We ran HSE06+D3 on tetragonal Sn2MoO4 (space group P4_2/m, tetragonal) and found that its ΔE_f is -1.52 eV/atom. We ran r²SCAN on cubic Rb7NaGe6Si2 (space group Pa-3, cubic) and found that its ΔE_f is -0.25 eV/atom. We ran PBEsol on tetragonal Ba4TiTa3O12 (space group P4/mmm, tetragonal) and found that its ΔE_f is -3.08 eV/atom. When Zn3InGaN4 (space group P1) is calculated with r²SCAN, the ΔE_f is -0.15 eV/atom. We ran r²SCAN+U on Ti2RuO5 (space group Cc) and found that its ΔE_f is -2.60 eV/atom. We ran r²SCAN on orthorhombic technetium(VI) oxide (TcO3) (space group Pnma, orthorhombic) and found that its ΔE_f is -1.39 eV/atom. We ran r²SCAN on BaMg3O4 (space group P63/mmc) and found that its ΔE_f is -2.67 eV/atom. When rhombohedral Bi2Sb (space group R-3m, rhombohedral) is calculated with r²SCAN+rVV10, the ΔE_f is 0.03 eV/atom. When orthorhombic Cu6InP3 (space group Imm2, orthorhombic) is calculated with r²SCAN+rVV10, the ΔE_f is 0.01 eV/atom. We ran r²SCAN+rVV10 on Ni3GaAs3 (space group Pmn21) and found that its ΔE_f is -0.28 eV/atom. We ran optB86b-vdW on monoclinic Cu2GeSb2S6 (space group Cc, monoclinic) (without spin polarization) and found that its ΔE_f is -0.29 eV/atom. When TaWFe6 (space group R-3m) is calculated with r²SCAN, the ΔE_f is 0.17 eV/atom. When SrC3 (space group P63/mmc) is calculated with r²SCAN+rVV10, the ΔE_f is -0.12 eV/atom. We ran r²SCAN+rVV10 on monoclinic FeCuAsI (space group C2/m, monoclinic) and found that its ΔE_f is -0.10 eV/atom. When orthorhombic Na2CaMoO4 (space group Pmn2_1, orthorhombic) is calculated with r²SCAN, the ΔE_f is -2.18 eV/atom. We ran r²SCAN+U on monoclinic PbLa3W4O14 (space group C2/m, monoclinic) and found that its ΔE_f is -2.64 eV/atom. When rhombohedral BeMoN2 (space group R3m, rhombohedral) is calculated with r²SCAN, the ΔE_f is -0.91 eV/atom. When NbCrC2 (space group R-3m) is calculated with PBEsol, the ΔE_f is -0.21 eV/atom. When monoclinic SnN2O6 (space group P2_1, monoclinic) is calculated with r²SCAN+rVV10, the ΔE_f is -0.76 eV/atom. We ran r²SCAN+U on La2CuFeO5 (space group P-6m2) and found that its ΔE_f is -2.64 eV/atom. We ran r²SCAN+rVV10 on triclinic TiMo2Te4 (space group P-1, triclinic) and found that its ΔE_f is -0.36 eV/atom. We ran r²SCAN+rVV10 on Ag2PtMoTe6 (space group P3) and found that its ΔE_f is -0.20 eV/atom. When SrCaAgF5 (space group P212121) is calculated with r²SCAN, the ΔE_f is -3.43 eV/atom. When cubic Co6RhPt (space group Fm-3m, cubic) is calculated with r²SCAN, the ΔE_f is -0.04 eV/atom. We ran r²SCAN+rVV10 on monoclinic OsSbTe (space group P2_1, monoclinic) and found that its ΔE_f is -0.14 eV/atom. When monoclinic Pd5C3Bi (space group C2, monoclinic) is calculated with r²SCAN, the ΔE_f is -0.09 eV/atom. We ran r²SCAN on TiNb3Te2Se4 (space group C2221) and found that its ΔE_f is -0.96 eV/atom. When monoclinic HfZrSn2O6 (space group Pc, monoclinic) is calculated with r²SCAN+rVV10, the ΔE_f is -2.81 eV/atom. When triclinic LaMg2GaO5 (space group P-1, triclinic) is calculated with r²SCAN, the ΔE_f is -2.92 eV/atom. When triclinic NiFe2SiO6 (space group P-1, triclinic) is calculated with r²SCAN+U, the ΔE_f is -2.01 eV/atom. When tetragonal gallium antimonate (GaSbO4) (space group I4_1/a, tetragonal) is calculated with r²SCAN, the ΔE_f is -1.61 eV/atom. When orthorhombic CoNi2Ge2 (space group Pmn2_1, orthorhombic) is calculated with r²SCAN, the ΔE_f is -0.19 eV/atom.